the gas-phase dissociative electron attachment e⁻ + IrF4 → IrF3⁻ + F; CCSD(T)//ωB97X-D3(BJ) (remark: not checked against measurements; a ground state's spin is unsure); minimum energy thermochemically required for the reaction at 0 K: 0.79 eV
monoclinic hafnium oxide (P21/c), interstitial arsenic atom, most stable configuration on the diffusion path; DFT (r2SCAN) (remark: not checked against measurements); minimum eigenvalue of the elastic dipole tensor P(q = +3), electron chemical potential at the VBM (positive for a defect that expands the host): 13.5 eV; elastic dipole tensor, middle principal component, q = +3, E_F at VBM, positive if the defect expands the lattice: 24.3 eV; maximum eigenvalue of the elastic dipole tensor P_ij for q = +3 and E_F = E_VBM (positive = expansive): 31.5 eV
CH2 on the TiN(111) surface passivated by a complete layer of NH where the next N layer would be, 1.08 intact molecules per nm²; r2SCAN+rVV10 (remark: an idealized termination; at best metastable, as a reacted form is lower in r2SCAN+rVV10); adsorbate charge state from Bader charge analysis (net charge, electron gain negative): 0.10 e; adsorption-induced work function change: 0.15 eV; absolute value of the Hirshfeld magnetic moment on the adsorbate: 0.00 μB
amorphous In-Ga-Zn-O (In:Ga:Zn = 3:1:2), Zn atom (neighbours O at 1.89, 1.98 and 2.01 Å; H at 1.72 Å; nearest metal Ga at 3.12 Å; 1.72 Å from the defect) at an O vacancy holding two H (charge 0; as two H on metals; the missing O was bonded to 1 In, 1 Ga and 2 Zn; nearest metals Zn at 1.9 Å, Ga at 1.9 Å, Zn at 2.2 Å, In at 2.8 Å and Ga at 3.4 Å); DFT (r2SCAN) (remark: not checked against measurements; a learned potential made the glass; with the core hole its sign may differ); initial-state Zn 1s core-level binding energy shift relative to the Zn average in the defect-free film: 0.28 eV; initial-state contribution to the Zn 1s binding energy shift, referenced to the same atom with no defect present: 0.02 eV
Hf0.5Zr0.5O2:La (Pca2₁, 6.25% cation-site substitution, 1.56% of O sites vacant for charge balance), (001) film, +3% biaxial strain, Hf15Zr15La2O63 SQS cell, homogeneous polarization switching via Pbcm with O crossing the cation planes; r2SCAN+rVV10; mean anion displacement between the two polarization states, relative to the cations: 0.775 Å; effective anion charge averaged over the switching path: -2.11 e
4H-silicon carbide (P63mc), vacancy–magnesium complex (V_{C}–Mg_{Si}), 4H polytype, charge -1, spin 1/2, on the hexagonal site of C and the quasi-cubic site of Si, about Cs symmetry, nucleus: Si with 3 C at 1.87 to 1.91 Å, 3.2 Å from the atom with the most spin, mean of 2 alike; hybrid DFT (HSE06) (remark: the isotropic part lacks core polarization); smallest-magnitude principal value of the ²⁹Si hyperfine tensor: -53.8 MHz; ²⁹Si hyperfine parameter A_2 (principal values ordered by magnitude): -56.2 MHz; ²⁹Si HF tensor principal value A_ii (largest in magnitude): -83.6 MHz
gas-phase reaction BHI2 → BI2 + H; a collision-limit estimate on ωB97M(2)//PBE0-D3(BJ) (remark: not checked against measurements); maximum possible log10 k∞ at 200 °C, k∞ in s⁻¹: -30.3; maximum possible log10 k∞ at 300 °C, k∞ in s⁻¹: -22.1; maximum possible log10 k∞ at 400 °C, k∞ in s⁻¹: -16.3
single substitutional Ta impurity in the surface plane of Mo(110); rev-vdW-DF2 (remark: run without spin, though it may be magnetic); height of the tantalum atom over the uppermost atoms of the pristine surface: 0.09 Å; distance of Ta from the ideal lattice position: 0.09 Å; nearest Ta–Mo separation: 2.73 Å; Ta Bader charge: 0.40 e; Δr_max (host atoms): 0.04 Å
layered hexagonal GaN co-doped with 16.7 cat% Mg and 8.33 cat% Nb, held flat, fully relaxed, single Ga36Mg8Nb4N48 SQS; HSE06 on r2SCAN+rVV10 geometries (remark: not checked against measurements); E − E_wz: 324.1 meV per formula unit
the gas-phase dissociative ionization e⁻ + GeMeBr2 → GeBr2 + CH3⁺ + 2 e⁻; r2SCAN-D4//ωB97X-D3(BJ) (remark: not checked against measurements); minimum energy thermochemically required for the reaction at 0 K: 11.43 eV
Al(HO2)(H2O)5²⁺ (aq), octahedral, singlet, ligand bound by 1 O, protonated at O; ligand, in any protonation state: peroxide; ωB97M-V/SMD//B3LYP-D4 with no outer waters; partial charge on Al from IAO population analysis: 1.54 e; sum of IAO partial charges over the atoms of the HO2 ligand: -0.59 e; average H2O ligand charge (IAO): 0.21 e; most positive H atomic charge (IAO): 0.458 e
α-cristobalite SiO2(101) with 4.9 Q3 silanols (single Si-OH) per nm², reaction O-HfCl3* + H2S → O-HfCl2(SH)* + HCl (co-reactant's ligand exchange; following O-H* + HfCl4 → O-HfCl3* + HCl; the grafted Hf is bonded to one O and one OH of the surface), 1.63 nm² slab cell; r2SCAN+rVV10; r(Hf-S), bond formed, in the product geometry: 2.46 Å; r(H-O), bond formed, in the product geometry: 0.97 Å
the gas-phase reaction YCl2(OiPr) → YCl2 + OiPr; a collision-limit estimate on r2SCAN-D4//PBE0-D3(BJ) (remark: not checked against measurements); maximum possible log10 k∞ at 200 °C, k∞ in s⁻¹: -34.3; maximum possible log10 k∞ at 300 °C, k∞ in s⁻¹: -25.1; maximum possible log10 k∞ at 400 °C, k∞ in s⁻¹: -18.6
polar orthorhombic (Pca21) ZrO2 with Al on 3.12% of the cation sites, Ga on 3.12% of the cation sites and compensating vacancies on 1.56% of the O sites, stress-free, one quasi-random Zr30AlGaO63 cell; r2SCAN+rVV10; average AIM (Bader) charge of Al: 2.59 e; average AIM (Bader) charge of Zr: 2.69 e; average AIM (Bader) charge of Ga: 2.02 e; average AIM (Bader) charge of O: -1.35 e
H–Ru pair (neutral atoms, isolated), pair energy minus the sum of the isolated-atom energies, lowest state found; scalar-relativistic MP2 (remark: not checked against measurements); two-body interaction energy at 0.6 Å separation: 58.44 eV; two-body interaction energy at 0.7 Å separation: 32.20 eV; two-body interaction energy at 0.8 Å separation: 17.59 eV; two-body interaction energy at 0.9 Å separation: 9.083 eV; two-body interaction energy at 1 Å separation: 3.985 eV; two-body interaction energy at 1.1 Å separation: 0.918 eV
the gas-phase dissociation Ru(C6H6)(C4H6) → Ru(C6H6) + 1,3-C4H6, ligand: butadiene; ωB97M-V//ωB97X-D3(BJ) (remark: not checked against measurements); energy required to break the bond at T = 0 K: 3.36 eV
gas-phase dissociative ionization e⁻ + BCl2(NMe3) → BCl2 + NMe3⁺ + 2 e⁻; r2SCAN-D4//ωB97X-D3(BJ) (remark: not checked against measurements); minimum energy thermochemically required for the reaction at 0 K: 8.88 eV
the gas-phase dissociative electron attachment e⁻ + CH2=NH → CH2 + NH⁻, parent molecule: methanimine; CCSD(T)//ωB97X-D3(BJ) (remark: not checked against measurements); minimum energy thermochemically required for the reaction at 0 K: 6.37 eV
clean W(110) surface, reaction HfCl4 → HfCl3* + Cl* at a full inhibitor layer of 1-hexyne (bound by BuCCH → C6H9* + ½ H2; 5.4 per nm²), less one molecule per cell,, lateral cell area: 1.48 nm²; r2SCAN+rVV10 (remark: not checked against measurements; other bonds change too); ΔE_rxn (separated reactants → adsorbed products): -0.44 eV
elementary step CH2C(C)CH2* + O* → CH2C(C)CH* + OH* on Ru(10-11); harmonic transition-state theory on r2SCAN+rVV10//rev-vdW-DF2 (remark: the same calculation in rev-vdW-DF2 missed its lab check on barriers); log10 of the forward reaction rate per site in s⁻¹ at unit coverages and 200 °C: -2.7; log10 of the forward reaction rate per site in s⁻¹ at unit coverages and 300 °C: 0.1; log10 of the forward reaction rate per site in s⁻¹ at unit coverages and 400 °C: 2.1; log10 k_b (s⁻¹ per site, unit coverages) at 300 °C: 3.1
wurtzite GaN with Mg on 8.33% of the cation sites and Ti on 8.33% of the cation sites, (0001) film at -2% biaxial strain, one quasi-random Ga40Mg4Ti4N48 cell, single domain; r2SCAN+rVV10 (remark: not checked against measurements); second-order elastic constant C11: 361 GPa; second-order elastic constant C12: 163 GPa; second-order elastic constant C13: 114 GPa; second-order elastic constant C33: 386 GPa; second-order elastic constant C44: 82 GPa
one Mo atom on free-standing monolayer 1H-WSe2 with two neighbouring Se vacancies in the upper face, where it lands from above, in a periodic sheet of 79 atoms; r2SCAN+rVV10; highest occupied level relative to vacuum on the atom side: -4.83 eV; E_LUMO vs. vacuum level on the side with the atom: -4.11 eV
underdense amorphous InGaZnO4 of density 5.53 g/cm³, In atom (bonded to 6 O at 2.11 to 2.32 Å) (the higher in coupling of 2 such), defect-free, melt-quenched sample 5; LAK on r2SCAN geometries (remark: such values missed their lab check, which had only other elements; a learned potential made the glass; the sign means little, as η is near 1); quadrupole coupling constant C_Q of ¹¹⁵In: 137 MHz
amorphous In-Ga oxide (In:Ga = 1:1), O atom (bonded to 3 In; to 4 In without the defect; 2.58 Å from the defect) at an O vacancy holding one H (charge +1; as H on metal; the missing O was bonded to 4 In; nearest metals In at 2.2 Å, In at 2.3 Å, In at 2.4 Å, In at 2.5 Å and In at 3.7 Å); DFT (r2SCAN) (remark: such values missed their lab check; a learned potential made the glass); ¹⁷O C_Q: 3.63 MHz; EFG asymmetry parameter η: 0.81